Crystal  Symmetry  System  Functional  Remark  Result
zinc-blende gallium monophosphide  F-43m  H–O defect pair (Hᵢ–O_P), charge 0, C3v symmetry, local vibrational mode: the 2nd highest of 4, shared by the defect's O and H, 2-fold degenerate  r²SCAN  the cell may be too small  harmonic wavenumber shift Δν on substituting ¹⁸O for ¹⁶O at the defect's oxygen site -5.4 cm⁻¹
otherwise H-terminated 4H-SiC(11-20)  -  reaction SiH2(g) + CH3* → CH2(SiH3)* (insertion in a surface bond) at a surface Si atom, a neighbouring C is H-terminated, 1.07 nm² supercell  transition-state theory on HSE06-D3(BJ)//r2SCAN+rVV10  not checked against measurements  log10 of the gas-surface reaction rate per available site (s⁻¹) at a reactant partial pressure of 1 Torr and 1100 °C 1.8; log10 of the gas-surface reaction rate per available site (s⁻¹) at a reactant partial pressure of 1 Torr and 1350 °C 2.1; log10 of the gas-surface reaction rate per available site (s⁻¹) at a reactant partial pressure of 1 Torr and 1600 °C 2.3; base-10 log of the elementary-step rate constant, in s⁻¹, from the adsorbed initial state at 1100 °C 9.8; base-10 log of the elementary-step rate constant, in s⁻¹, from the adsorbed initial state at 1350 °C 10.2
substrate-free HfO₂ film 6 cation layers thick, cut parallel to the (100) plane of the antipolar Pbca crystal  -  Miller indices referred to a 10.0 × 5.2 × 5.0 Å cell, 2 HF adsorbed per 26 Å² surface cell on each side  PBEsol on r2SCAN+rVV10 geometries  not checked against measurements; the bare film is only metastable  ΔE per adsorbed HF with respect to the clean film (negative when adsorption is favored) -2.280 eV
β-Si3N4(0001) with 6.0 NH2 and 6.0 NH per nm²  -  reaction N-Zr(C5H5)(NMe2)2* + N2H4 → N-Zr(C5H5)(NMe2)(NHNH2)* + HNMe2 (co-reactant's ligand exchange; following N-H* + ZrCp(NMe2)3 → N-Zr(C5H5)(NMe2)2* + HNMe2; the grafted Zr is bonded to one NH of the surface), 1.50 nm² cell  transition-state theory on r2SCAN+rVV10  this method missed its lab check on barriers  log10 of the gas-surface reaction rate per available site (s⁻¹) at a reactant partial pressure of 1 Torr and 100 °C -1.6; log10 of the gas-surface reaction rate per available site (s⁻¹) at a reactant partial pressure of 1 Torr and 200 °C -0.9; log10 of the gas-surface reaction rate per available site (s⁻¹) at a reactant partial pressure of 1 Torr and 300 °C -0.4; log10 of the gas-surface reaction rate per available site (s⁻¹) at a reactant partial pressure of 1 Torr and 400 °C -0.1; base-10 log of the elementary-step rate constant, in s⁻¹, from the adsorbed initial state at 100 °C 2.4; base-10 log of the elementary-step rate constant, in s⁻¹, from the adsorbed initial state at 200 °C 4.4
α-AlF₃(11-20) slab  -  reaction Al* + TMEDA(g) → Al(TMEDA)* (TMEDA = tetramethylethylenediamine) at a top Al atom (originally bonded to 5 F), 1.39 nm² surface cell  r2SCAN+rVV10  not checked against measurements  reaction energy of ligand uptake -3.15 eV
monoclinic zirconium(IV) oxide  P2₁/c  Si–C defect pair (SiZr–CO), most stable configuration of each charge state  HSE  not checked against measurements  lowest principal value of the elastic dipole tensor for q = +2, E_F = E_VBM (positive = expansive) -8.5 eV; middle of the three eigenvalues of the elastic dipole P, charge state q = +2, Fermi level pinned at the VBM, P > 0 for expansion -3.0 eV; largest principal elastic dipole component, q = +2, Fermi level referenced to and set at the VBM (positive sign for lattice dilation) 3.9 eV
GaP (F-43m) with Se replacing 1.56% of the P atoms (3.9×10²⁰ cm⁻³)  -  periodic neutral impurities, r2SCAN lattice of the undoped host, spin-orbit coupling neglected  r²SCAN  not checked against measurements; the sampled k-points may miss some valleys  Fermi level position above the CBM (pristine host, same electron density, compensating jellium) 0.141 eV
h-boron nitride  P6₃/mmc  N–Al defect pair (NB–AlB), at the measured lattice, charge +1, spin 1/2, about C1 symmetry, nucleus: N with 3 N at 1.34 to 1.40 Å, part of the defect and with the most spin  HSE  -  principal component of A(¹⁴N) with the smallest absolute value 12.1 MHz; nitrogen-14 hyperfine interaction tensor eigenvalue with the middle absolute value 12.3 MHz; ¹⁴N hyperfine A-tensor eigenvalue with the largest absolute value 107 MHz; core polarisation term of the ¹⁴N isotropic HFCC -32.6 MHz
the reaction Ru(dmpd)2* + O* → Ru(dmpd)* + CH3C(CH2)CHC(CH3)CH2O* on Ru(10-11)  -  dmpd: 2,4-dimethylpentadienyl  harmonic transition-state theory on r2SCAN+rVV10//rev-vdW-DF2  the same calculation in rev-vdW-DF2 missed its lab check on barriers; the path may rise further; a lower path, on which other bonds change too, may exist; only an estimate, as no saddle converged  log10(k_f/s⁻¹) at 200 °C, per site at unit coverages 6.8; log10(k_f/s⁻¹) at 300 °C, per site at unit coverages 7.8; log10(k_f/s⁻¹) at 400 °C, per site at unit coverages 8.5; common logarithm of the rate constant of the back reaction in s⁻¹ per site, at 300 °C and unit coverages -18.0
N_O-H complex near the a-Al₂O₃/a-In₃GaZn₂O₈ interface  -  2.4 Å into the a-In₃GaZn₂O₈ from interface 1  HISS  one site in one model; includes a wider rearrangement of the stack; the passivant doesn't stay bonded at the defect; not checked against measurements  binding energy E_b referenced to an isolated H atom, positive for a bound state, with the defect charge unchanged at +1 4.06 eV
Ti-substituted Zn₂SnO₄ (P₄₁₂₂) (3.12% Zn-site substitution, [Ti] = 7.7×10²⁰ cm⁻³)  -  ordered array of neutral impurities, 6 nearest-neighbor O, pure host's r2SCAN lattice, spin-orbit coupling neglected  r²SCAN  not checked against measurements  mean energy of the lowest Ti d resonance in the minority spin channel of the conduction band relative to the VBM 4.36 eV; bottom of the lowest minority-spin Ti d level in the conduction band, above the valence band edge 4.16 eV; minority-spin lowest Ti d band top in the conduction band, referenced to the valence band maximum 4.70 eV; filling of the lowest minority-spin titanium d level in the conduction band 0.0 %; titanium share of the lowest minority-spin Ti d band in the conduction band 64 %
free-standing (001) slab of monoclinic (P21/c) Hf₀.₅Zr₀.₅O₂ with 6 cation layers  -  Hf and Zr in alternate planes, 2×1 cell, bare, doped with 1 Ce for Hf per 53 Å² cell, dopants in the outermost cation layer at the face with the lower vacuum level before doping  one-shot HSE06 on r2SCAN+rVV10 orbitals and geometries  the same calculation in r2SCAN+rVV10 missed its lab check  Ce segregation energy relative to the film centre, negative when favourable -1.000 eV per Ce
rutile germanium(IV) oxide  -  vacancy–As defect pair (VO–AsGe), charge 0, spin 1/2, about Cs symmetry, nucleus: O with 1 As at 1.90 Å and 2 Ge at 1.90 to 1.95 Å, 4.38 Å from the atom with the most spin  DD-PBE0 on HSE06 geometries  this charge is never the stable one  a_iso(¹⁷O) -17.3 MHz; axial component of the ¹⁷O hyperfine tensor, (A∥ − A_iso)/2 -3.08 MHz; ¹⁷O quadrupole coupling constant 8.82 MHz; spin density integrated over the atom's Voronoi cell 0.018 electrons
SiBrI adsorbate on a Mo/Si-terminated (110) slab of tetragonal MoSi₂  -  -  r2SCAN+rVV10//rev-vdW-DF2  the same calculation in rev-vdW-DF2 missed its lab check; some starts fell apart, so it may be short-lived  reaction energy of formation from gaseous HBr, SiH₄, HI and H₂ -3.29 eV
Ge(001)-2×1 with all other surface sites capped by H  -  band of the scissor of BH2 bonded to two Ge (one mode per cell) at the reacting site after the step B2H6(g) → BH3* + BH3(g) (at the two atoms of one dimer (bare Ge and bare Ge)), cell area 2.6 nm²  rev-vdW-DF2  not checked against measurements; the product may have lower forms  integrated IR absorption intensity per cell, polarised along the surface normal 27 km/mol
Co(CO)₂* → Co(CO)* + CO* on the Al/Co-terminated CoAl(110) surface with 13.2 preadsorbed Al atoms/nm²  -  surface cell area 0.91 nm²  harmonic transition-state theory on optB88-vdW//rev-vdW-DF2  the same calculation in rev-vdW-DF2 missed its lab check on clean surfaces' barriers  log10 k_f(200 °C) in s⁻¹ 6.2; log10 k_f(300 °C) in s⁻¹ 7.4; log10 k_f(400 °C) in s⁻¹ 8.2; common logarithm of the rate constant of the back reaction in s⁻¹ per site, at 300 °C and unit coverages 3.5
reaction Al(N(CH3)2)2(Cp)* → Al(N(CH3)2)2* + (Cp)* on Al/Cu-terminated θ-CuAl2(101)  -  -  harmonic transition-state theory on rev-vdW-DF2  this method missed its lab check on barriers; the surface itself rearranges; the saddle has no imaginary mode on a rigid slab  log10 k_f(200 °C) in s⁻¹ 10.0; log10 k_f(300 °C) in s⁻¹ 10.6; log10 k_f(400 °C) in s⁻¹ 11.0
hafnium zirconate  Pc  Sc–Sc defect pair (ScHf–ScHf), polar orthorhombic phase, Hf and Zr in alternate (001) planes, charge -1, spin 1/2, about C1 symmetry, nucleus: O with 2 Sc at 2.15 to 2.25 Å and 1 Zr at 2.25 Å, with the most spin  r2SCAN on HSE06 geometries  this charge is never the stable one; in a test radical the isotropic part was over 25% off the all-electron value  a_iso(¹⁷O) -89.4 MHz; axial component of the ¹⁷O hyperfine tensor, (A∥ − A_iso)/2 -113 MHz
zinc-blende ZnSe  F-43m  Cl on Se's site next to Li on Zn's site, charge 0, C3v symmetry, local vibrational mode: the 2nd highest of 2  PBEsol at r2SCAN's lattice  -  harmonic vibrational frequency (64-site supercell, single k-point) 298 cm⁻¹
hexagonal lanthanum sesquioxide  P-3m1  substitutional N on the O site (NO), charge +4, at a 4-fold site of O, C1 but nearly Cs symmetry, local vibrational mode: the 3rd highest of 3, mostly of atoms other than the defect's N  r²SCAN  -  mode kinetic energy fraction on O at 1.37 Å from the defect's N 0.45; mode kinetic energy fraction on O at 1.36 Å from the defect's N 0.44; KE(defect N)/KE(mode) 0.09
amorphous In-Ga-Zn-O (In:Ga:Zn = 2:3:1)  -  H atom (neighbours In at 1.81 Å (which has 5 O), In at 2.23 Å (5 O); nearest O at 2.49 and 2.60 Å) at an O vacancy with one H 2.1 Å away (charge -1; as H on metal; the missing O was bonded to 1 In and 2 Ga; the metals nearest to the vacant site are Ga at 1.6 Å, Ga at 1.6 Å, In at 2.3 Å, Ga at 3.5 Å and Ga at 3.8 Å)  LAK on r2SCAN geometries  such values missed their lab check, which had only other elements; a learned potential made the glass; metals trap two of the electrons, and in HSE06 such forms are almost never as stable as charge +1  NQCC C_Q for ²H 0.043 MHz; electric field gradient asymmetry parameter 0.41
HfO₂ (polar orthorhombic, No. 29) doped with Mg and Ta on 3.12% and 6.25% of the cation sites respectively  -  cell and ions relaxed to zero stress, single Hf₂₉Ta₂MgO₆₄ SQS cell, single-domain state, 1 along the long axis, 3 along P measured from the fluorite phase  GGA-PBEsol  not checked against measurements  piezoelectric strain coefficient d33 -2.0 pm/V; piezoelectric strain coefficient d31 -3.1 pm/V; piezoelectric strain coefficient d32 -1.8 pm/V; piezoelectric strain coefficient d15 -2.8 pm/V; piezoelectric strain coefficient d24 7.6 pm/V; effective piezoelectric coefficient d33,f of a clamped film along c -3.51 pm/V
N₂H₄* dissociation to 2 NH₂* on Mo(110) pre-covered with 5.3 Cl atoms/nm²  -  surface cell area 1.12 nm²  r2SCAN+rVV10//rev-vdW-DF2  the same calculation in rev-vdW-DF2 missed its lab check on clean surfaces' barriers; the layer rearranges into a higher form than its reference, and a lower one may exist  E_a from the adsorbed reactant 0.37 eV; reverse activation barrier from the separately adsorbed products 2.79 eV; ΔE_TS relative to the clean surface (gas-phase reference for both) 0.26 eV
an O vacancy in amorphous In-Si-Zn oxide (In:Si:Zn = 3:1:2)  -  -  DD-PBE0  a learned potential made the glass; leaves out levels buried in the valence band; some of its traps are shallow in r2SCAN, and may ionise in a larger cell  SD over sites of the filled KS defect level, q = 0 0.40 eV